First-principles data

| Crystal | Space group | Case | Method | Remark | Result |
|---|---|---|---|---|---|
| amorphous oxide of In and Ga in the atomic ratio 1:1 | - | 36 Ga atoms, defect-free, quenched sample 2 | LAK on r²SCAN geometries | such values missed their lab check; a learned potential made the glass | mean size of the quadrupole coupling C_Q of ⁷¹Ga (over all) 17.6 MHz; mean size of the quadrupole coupling C_Q of ⁷¹Ga (over the 16 bonded to 4 O) 17.2 MHz; mean size of the quadrupole coupling C_Q of ⁷¹Ga (over the 19 bonded to 5 O) 18.5 MHz |
| the reaction MoOCl4* + AlH3* → AlH3Cl* + MoOCl3* on Mo(110) | - | - | optB88-vdW//rev-vdW-DF2 | this method puts whole depositions too far uphill; a bond is so stretched that an adsorbate may be little more than its pieces | reaction energy (each species adsorbed separately) -0.56 eV |
| CHCH(C)O on Ir(211) | - | - | rev-vdW-DF2 | - | shortest bond from adsorbate C to surface Ir 1.95 Å; shortest bond from adsorbate O to surface Ir 1.97 Å; longest C-C bond length within the adsorbate 1.54 Å; C-H bond length within the adsorbate 1.10 Å; C-O bond length within the adsorbate 1.41 Å |
| Ga dangling bond (backed by two As and one O) with added Cl near the interface of Al2O3 on cation-terminated In0.5Ga0.5As(001) | - | 0.4 Å into the In0.5Ga0.5As from interface 1, the upper cation-terminated (001) face of In0.5Ga0.5As against Al2O3 | r2SCAN | one site in one model; the site was built around H, so may be tight; a lower structure may be missing; not checked against measurements | passivation reaction energy (negative if exothermic) exchanging atoms with Cl2 molecules (Fermi level at mid-gap of In0.5Ga0.5As) -2.33 eV; passivation reaction energy (negative if exothermic) from HCl, releasing 1/2 H2 (Fermi level at mid-gap of In0.5Ga0.5As) -1.36 eV |
| zinc-blende InP | F-43m | Na on In's site, charge -2, no free-carrier scattering, 1e20 defects/cm³ | PBEsol (partly with r²SCAN force constants) + T-matrix and Boltzmann transport | the same calculation in r2SCAN missed its lab check on dopants that give free carriers | lattice thermal conductivity at 300 K (with only the defect's mass change) 29.9 W/(m K) |
| hydroxyl-terminated monoclinic HfO2(-111) with 2.3 terminal and 2.3 bridged OH per nm² | - | band of the bend of OH bonded to two Hf (the highest in wavenumber of 5 such; 2 modes per cell) at the reacting site after the step (O)2HfCl2* + H2O → (O)2HfCl(OH)* + HCl (earlier: HfCl4 binds at O-H and loses Cl as HCl, then the grafted group loses Cl as HCl to another O-H), 1.3 nm² cell | r²SCAN+rVV10 | not checked against measurements; the product may have lower forms | infrared intensity (per cell, field normal to the surface) 1.8 km/mol |
| the gas-phase dissociative ionization e⁻ + SnCl4(OH2) → SnCl3(OH2)⁺ + Cl + 2 e⁻ | - | - | r²SCAN-D4//ωB97X-D3(BJ) | not checked against measurements | thermochemical threshold energy at 0 K 10.86 eV |
| polar orthorhombic (Pca21) HfO2 with Ba on 3.12% of the cation sites and compensating vacancies on 1.56% of the O sites | - | clamped to the polar phase's (111) plane at -1% biaxial strain, in its own lowest orientation, one quasi-random Hf31BaO63 cell | r²SCAN+rVV10 | - | mean Bader charge of Ba 1.52 e; mean Bader charge of Hf 2.72 e; mean Bader charge of O -1.36 e |
| wurtzite gallium(III) nitride | P6_3mc | Y_Ga center, neutral, 1e20 defects/cm³ | r²SCAN + T-matrix and Boltzmann transport | this method missed its lab check | mean phonon-defect scattering rate (1 THz) 0.19 ns⁻¹; mean phonon-defect scattering rate (1.5 THz) 1.1 ns⁻¹; mean phonon-defect scattering rate (2 THz) 4.8 ns⁻¹; mean phonon-defect scattering rate (3 THz) 92 ns⁻¹; mean phonon-defect scattering rate (4 THz) 85 ns⁻¹; mean phonon-defect scattering rate (6 THz) 27 ns⁻¹ |
| aqueous conversion of [WO2(OH)2(H2O)2] (distorted octahedral, singlet) to [WO2(OH)2] (tetrahedral, singlet) | - | balanced by liquid water | PBE0-D3(BJ)/SMD//B3LYP-D4 with no outer waters | not checked against measurements | standard Gibbs energy change at 25 °C -4.5 kJ/mol |
| an isolated pair of neutral Br and Cd atoms | - | lowest electronic state found, relative to the separate atoms | scalar-relativistic PBE0 | not checked against measurements | interaction energy (2.2 Å apart) -1.188 eV; interaction energy (2.4 Å apart) -1.695 eV |
| gas-phase dissociative electron attachment e⁻ + SiH3(NsBu2) → SiH3⁻ + NsBu2 | - | - | B2GP-PLYP-D3(BJ)//ωB97X-D3(BJ) | not checked against measurements | thermochemical threshold energy at 0 K 2.45 eV |